gas-phase reaction SeHBr → Se + HBr / transition-state theory on ωB97M(2)//PBE0-D3(BJ) (remark: not checked against measurements; the products need a change of spin) / log10 k∞ (s⁻¹) at 200 °C: -10.6 / log10 k∞ (s⁻¹) at 300 °C: -6.4 / log10 k∞ (s⁻¹) at 400 °C: -3.4
polar orthorhombic (Pca21) HfO2 with Al on 6.25% of the cation sites, compensating vacancies on 1.56% of the O sites and uncompensated vacancies on 3.12% of the O sites, stress-free, one quasi-random Hf30Al2O61 cell, single domain, axis 1 the long one and 3 along the polarization as counted from fluorite / r2SCAN+rVV10 (remark: not checked against measurements) / piezoelectric stress coefficient e33: -1.15 C/m2 / piezoelectric stress coefficient e31: -1.07 C/m2 / piezoelectric stress coefficient e32: -1.08 C/m2 / piezoelectric stress coefficient e15: -0.15 C/m2 / piezoelectric stress coefficient e24: 0.83 C/m2
B-Ta2O5 (C2/c), Ir on Ta's site / r2SCAN with HSE06 band edges (remark: spin-orbit coupling matters here, and is left out; less sure for a partly filled d or f shell; the carriers may be the host's own; a charge may not be stable; the host's gap is unsure) / E(4+/3+) - E_VBM: 0.42 eV / E_CBM - E(4+/3+): 4.32 eV
Mo substituting for Ru at the Σ5 (310)[001] symmetric tilt grain boundary in CsCl-type RuAl, one solute atom per 0.84 nm² / r²SCAN (remark: not checked against measurements) / ΔW_sep per solute atom (Rice-Wang), solute at the most stable site of either fracture surface, negative for embrittlement: -0.26 eV / change in the Griffith work of interfacial separation due to the solute (most stable site on either fracture surface): -0.05 J m⁻² / solute segregation energy to the free surface of RuAl, substitutional bulk reference, most favourable site on either fracture surface (negative favours segregation): -1.43 eV
amorphous InGaZnO4, Ga atom (neighbours O at 1.90, 1.91, 1.91 and 2.01 Å; H at 1.73 Å; nearest metal Zn at 3.05 Å; 1.73 Å from the defect) at an O vacancy holding one H (charge +1; as H on metal; the missing O was bonded to 3 In and 1 Ga; nearest metals Ga at 1.9 Å, In at 2.2 Å, In at 2.4 Å, In at 2.6 Å and Ga at 3.6 Å) / LAK ΔSCF on r2SCAN geometries (remark: not checked against measurements; a learned potential made the glass; without the cell's charged background, about 0.2 eV higher per unit of positive charge) / XPS chemical shift ΔE_b of the Ga 2p level relative to its mean in the defect-free film: 0.51 eV
TiP-type zirconium monophosphide / optB88-vdW//rev-vdW-DF2 (remark: not checked against measurements) / formation free energy at 200 °C with harmonic phonons, referenced to solid Zr and black phosphorus: -1.424 eV/atom / formation free energy at 300 °C with harmonic phonons, referenced to solid Zr and black phosphorus: -1.417 eV/atom / formation free energy at 400 °C with harmonic phonons, referenced to solid Zr and black phosphorus: -1.410 eV/atom
a-HfO2 slab with 6.7 surface OH per nm², reaction O-H* + HfCp2Me2 → O-Hf(C5H5)2Me* + CH4 (HfCp2Me2 = bis(cyclopentadienyl)dimethylhafnium) at a full inhibitor layer of bis(dimethylamino)dimethylsilane (bound by SiMe2(NMe2)2 + H* → SiC4H12N* + C2H7N; 1.7 per nm²), 10 Pa gas pressure, 1.19 nm² cell / transition-state theory on optB88-vdW//r2SCAN+rVV10 (remark: not checked against measurements; one patch of a glass that a learned potential made; with estimated vibrations) / Arrhenius activation energy of the surface reaction starting from the adsorbed state at 250 °C: 1.96 eV / log10 of the first-order rate constant for reaction of the adsorbed species, in s⁻¹, at 250 °C: -7.6 / log10(k_−1/s⁻¹) for the reverse step at 250 °C: -8.7 / log10 of the reaction probability at 250 °C: -18.6
rutile titania, Cu substituting for Ti, charge -2, spin 1/2, about C2h symmetry, nucleus: O with 2 Ti at 1.85 Å and 1 Cu at 2.09 Å, 2.09 Å from the atom with the most spin, mean of 2 alike / HSE06 / p-orbital spin population in the atom's PAW sphere: 0.008 electrons
decomposition of adsorbed CH3NCH to adsorbed CH3N and adsorbed CH on Al/Ni-terminated NiAl(110) / rev-vdW-DF2 / r(C···N) of the scissile bond in the transition structure: 1.88 Å / magnitude of the TS imaginary frequency with the slab atoms held fixed: 455 cm^-1 / net charge on the adsorbate at the saddle point (Bader partitioning): -1.82 e / zero-point energy correction to the forward activation energy: -0.07 eV
MeSH adsorbed on β-Si3N4(0001) with 6.0 NH2 and 6.0 NH per nm², coverage 0.67 per nm², intact / RPBE-D3//r2SCAN+rVV10 (remark: not checked against measurements) / binding energy to the surface (negative if bound): -0.36 eV
gas-phase reaction Ga(NEt2) → Ga(NHEt) + C2H4 / ωB97M(2)//PBE0-D3(BJ) (remark: not checked against measurements) / ΔH_298K for the reaction: 80.6 kJ mol⁻¹
attack of H2SO4(aq) that breaks the Si–N bond of Si(NHSiH3)2F-NHSiH3 (a cluster representing silicon nitride), 3 further explicit waters, etchant at 1 mol/L, its parts already together, a second alternative to the lowest path found, associative path / LC-ωPBE-D3(BJ)/SMD//B3LYP-D4 (remark: this method missed its lab check; rough, as a constrained structure stands in for a saddle; ωB97M-V's Si-N barriers are far below those from measured etch rates) / Gibbs energy of activation at 25 °C taken as the largest increase from the reactants or any preceding minimum: 38.4 kJ mol⁻¹
reaction Ti(CH3)Cl3(g) + 4 SiH2I2(g) → TiSi2(s) + 3/2 SiCl2(g) + 1/2 SiI2(g) + CH4(g) + 7 HI(g) / optB88-vdW//rev-vdW-DF2 (remark: this method missed its lab check, putting depositions too far uphill) / electronic contribution to the reaction energy: 6.50 eV / free energy change of the reaction at 200 °C, 1 bar of each gas: 3.31 eV / free energy change of the reaction at 300 °C, 1 bar of each gas: 2.70 eV / free energy change of the reaction at 400 °C, 1 bar of each gas: 2.10 eV
amorphous In-Ga-Zn-O (In:Ga:Zn = 1:3:2), H that isn't a hydroxyl's at interstitial H (charge 0; with a neutral H atom or a hole on O) / LAK on r2SCAN geometries (remark: a learned potential made the glass; such forms are almost never the stable ones; most sites ionize in HSE06) / mean ¹H Fermi contact hyperfine coupling across 9 sites: 887 MHz / minimum isotropic ¹H hyperfine coupling constant over 9 sites: 232 MHz / highest isotropic hyperfine constant a_iso of ¹H across 9 sites: 1230 MHz / 1σ scatter of the ¹H Fermi contact coupling over 9 sites: 298 MHz
Zn2SnO4 (P4122), Ag on Sn's site / DD-RSH-CAM (remark: a charge may not be stable) / lowest stable charge state q: -3 e
intermediate in the aqueous cleavage of the Si-H bond of Si(OH)-H on an edge of a ten-atom cage cut from silicon and capped with H, as on a (100) face (a cluster model of silicon) by water, 3 further explicit waters, in pure water, associative path; at this point: adduct / ωB97M-V/SMD//B3LYP-D4 / Wiberg bond order (WBO) of the silicon–hydrogen bond to the leaving group: 0.85 / net atomic charge of the silicon centre from intrinsic atomic orbitals: 0.96 e / IAO charge on the leaving H: -0.20 e